Calculated properties

cubic Cs2NaLuH6 (Fm-3m) / r2SCAN / ΔEf: -0.40 eV atom⁻¹
tetragonal Y4Sb3O (P4/nmm) / PBEsol / ΔEf: -1.68 eV atom⁻¹
pyrite-type OsTe2 / r2SCAN+rVV10 / ΔEf: -0.15 eV atom⁻¹
monticellite (CaMgSiO4) (Pnma) / r2SCAN / ΔEf: -3.22 eV atom⁻¹ [expt.: formation enthalpy = -540.6 kcal/mol (monticellite, 298 K)]
monoclinic NaAlSi2N4 (Pc) / r2SCAN / ΔEf: -1.22 eV atom⁻¹
cubic Hf (Fm-3m) / r2SCAN / ΔEf: 0.09 eV atom⁻¹
Ni2PtGa3 (P212121) / r2SCAN / ΔEf: -0.48 eV atom⁻¹
MgAu3 (I4/mmm) / r2SCAN / ΔEf: -0.40 eV atom⁻¹